Calculated properties

r²SCAN+rVV10//rev-vdW-DF2 predicts that CH<sub>2</sub>OH* dissociation into CHOH* + H* on ScSi(010) (Sc/Si termination, c < a < b setting) (remark: the same calculation in rev-vdW-DF2 missed its lab check) has an activation barrier from the adsorbed reactant of 1.83 eV.
rev-vdW-DF2 predicts that CCCC_ads → 2 C2_ads on PtSi(011) (Si-term., b < a < c) (remark: this method missed its lab check) has an activation barrier from the adsorbed reactant of 3.10 eV.
rev-vdW-DF2 predicts that splitting of CCHCHCCCH<sub>2</sub>CH<sub>2</sub>CO* into co-products CH<sub>2</sub>CH<sub>2</sub>CCCHCHC* and CO* on the (211) face of iridium (remark: this method missed its lab check) has an activation barrier from the adsorbed reactant of 0.82 eV.
rev-vdW-DF2 predicts that the surface reaction Mo(cyclo[CCHCHCHCH])_ads → Mo_ads + cyclo[CCHCHCHCH]_ads on Mo(110) (remark: this method missed its lab check; the saddle has no imaginary mode on a rigid slab) has an activation barrier from the adsorbed reactant of 0.16 eV.
r²SCAN+rVV10//rev-vdW-DF2 gives the reaction HCOOH* → HCO* + OH* on Ru(0001) precovered with 1.3 (EtCp) per nm² (A = 1.59 nm²) (remark: the same calculation in rev-vdW-DF2 missed its lab check on clean surfaces' barriers) an activation barrier from the adsorbed reactant of 0.14 eV.
r²SCAN+rVV10//rev-vdW-DF2 predicts that the reaction CHCHCHCHCCHC* → CHCHCCHC* + C2H2* on Rh(111) (remark: the same calculation in rev-vdW-DF2 missed its lab check; the slab's lower magnetic state isn't used) has an activation barrier from the adsorbed reactant of 1.17 eV.
RPBE//rev-vdW-DF2 gives Br atom transfer from adsorbed SiBr<sub>2</sub>I<sub>2</sub> to the Si-terminated (112) surface of tetragonal MoSi<sub>2</sub>, leaving SiBrI<sub>2</sub>* (remark: an adsorbate has partly split; the barrier may be far too high, as the path may not begin at the reactant's lowest pose; the saddle is mainly another motion than the bond's breaking) an activation barrier from the adsorbed reactant of 1.12 eV.
r²SCAN+rVV10//rev-vdW-DF2 predicts that the elementary step CH<sub>3</sub>CH(CH<sub>3</sub>)NC(CH<sub>3</sub>)N* + * → CH<sub>3</sub>C(CH<sub>3</sub>)NC(CH<sub>3</sub>)N* + H* on Cu(111) (remark: the same calculation in rev-vdW-DF2 missed its lab check) has an activation barrier from the adsorbed reactant of 1.02 eV.
r²SCAN+rVV10//rev-vdW-DF2 gives the reaction Ti(NH3)F4* → TiF4* + NH3* on N/Ti-terminated TiN(100) (remark: the same calculation in rev-vdW-DF2 missed its lab check) an activation barrier from the adsorbed reactant of 1.32 eV.
optB88-vdW//rev-vdW-DF2 gives I abstraction from adsorbed cyclo[C(CH<sub>2</sub>CH<sub>3</sub>)(SiI<sub>2</sub>)CHCHCHCH] giving adsorbed cyclo[C(CH<sub>2</sub>CH<sub>3</sub>)(SiI)CHCHCHCH] and adsorbed I on Ni-terminated δ-Ni<sub>2</sub>Si(100) (b < a < c setting) (remark: the same calculation in rev-vdW-DF2 missed its lab check) an activation barrier from the adsorbed reactant of 0.17 eV.
r²SCAN+rVV10//rev-vdW-DF2 gives bond cleavage in Ta(NH)Cl<sub>4</sub>* yielding TaNCl<sub>4</sub>* + H* on ε-TaN(10-11) terminated by N atoms (remark: the same calculation in rev-vdW-DF2 missed its lab check; a bond is so stretched that an adsorbate may be little more than its pieces; the barrier may be far too high, as the path may not begin at the reactant's lowest pose) an activation barrier from the adsorbed reactant of 1.97 eV.
RPBE//rev-vdW-DF2 gives the dissociation of adsorbed CH<sub>3</sub>C(CH)CH<sub>3</sub> into adsorbed CH<sub>3</sub>C(C)CH<sub>3</sub> and H on Mo/N-terminated β-Mo<sub>2</sub>N(001) an activation barrier from the adsorbed reactant of 0.21 eV.
r²SCAN+rVV10//rev-vdW-DF2 gives the reaction W((CH3)3CN)2(N(CH3)2)2* → W((CH3)3CN)(N(CH3)2)2* + (CH3)3CN* on Si-terminated tetragonal WSi2(112) (remark: the same calculation in rev-vdW-DF2 missed its lab check) an activation barrier from the adsorbed reactant of 1.69 eV and an energy of the transition state relative to the gas-phase reactant of -1.53 eV.
optB88-vdW//rev-vdW-DF2 predicts that cyclo[C(CHCH)CHCHCHCH]* → cyclo[C(CHC)CHCHCHCH]* + H* on Ni(111) (remark: the same calculation in rev-vdW-DF2 missed its lab check) has an activation barrier from the adsorbed reactant of 0.61 eV.
r²SCAN+rVV10//rev-vdW-DF2 gives the reaction CHC(CH)N* → CHCCH* + N* on Si-terminated CoSi2(111) (remark: the same calculation in rev-vdW-DF2 missed its lab check; the surface itself rearranges; a much lower path may exist) an activation barrier from the adsorbed reactant of 1.79 eV.
optB88-vdW//rev-vdW-DF2 predicts that the surface dissociation step Al(C<sub>2</sub>H<sub>5</sub>)<sub>2</sub>Cl* + * → Al(C<sub>2</sub>H<sub>5</sub>)<sub>2</sub>* + Cl* on Al/Rh-terminated RhAl(110) (remark: the same calculation in rev-vdW-DF2 missed its lab check) has an activation barrier from the adsorbed reactant of 0.20 eV and an energy of the transition state relative to the gas-phase reactant of -1.57 eV.
RPBE//rev-vdW-DF2 predicts that *SiICH<sub>3</sub> → *CH<sub>3</sub> + *SiI on the Si-terminated (10-12) facet of TaSi<sub>2</sub> (remark: the surface itself rearranges) has an activation barrier from the adsorbed reactant of 1.01 eV.
r²SCAN+rVV10//rev-vdW-DF2 gives the reaction cyclo[CCHCHCHCH]* → cyclo[CCCHCHCH]* + H* on Ni/Si-terminated NiSi(111) precovered with 13.0 Si per nm² (A = 1.16 nm²) (remark: the same calculation in rev-vdW-DF2 missed its lab check on clean surfaces' barriers) an activation barrier from the adsorbed reactant of 1.24 eV, a reverse activation barrier from the separately adsorbed products of 1.80 eV and an energy of the transition state less that on the clean surface, both relative to the gas of 0.87 eV.
RPBE//rev-vdW-DF2 predicts that CH<sub>3</sub>CH<sub>2</sub>CH<sub>2</sub>CH_ads → CH<sub>3</sub>CH<sub>2</sub>CH<sub>2</sub>C_ads + H_ads on aluminum-terminated RuAl(100) has an activation barrier from the adsorbed reactant of 1.72 eV.
r²SCAN+rVV10//rev-vdW-DF2 predicts that the reaction CoF* → Co* + F* on Co(0001) (remark: the same calculation in rev-vdW-DF2 missed its lab check) has an activation barrier from the adsorbed reactant of 0.51 eV.
r²SCAN+rVV10//rev-vdW-DF2 predicts that the reaction SiH* → H* + Si* on Si-terminated Mo5Si3(110) (remark: the same calculation in rev-vdW-DF2 missed its lab check) has an activation barrier from the adsorbed reactant of 0.40 eV.
r²SCAN+rVV10//rev-vdW-DF2 gives the reaction Nb(CO)4* → Nb(CO)3* + CO* on Si-terminated NbSi2(10-12) (remark: the same calculation in rev-vdW-DF2 missed its lab check; the surface itself rearranges) an activation barrier from the adsorbed reactant of 0.65 eV.
RPBE//rev-vdW-DF2 gives the splitting of surface-bound SiHN(CH<sub>3</sub>)<sub>2</sub> into surface-bound SiN(CH<sub>3</sub>)<sub>2</sub> and one hydrogen adatom on the silicon/titanium-terminated (131) face of C54 TiSi<sub>2</sub> (a-axis shortest, c-axis longest) an activation barrier from the adsorbed reactant of 0.53 eV.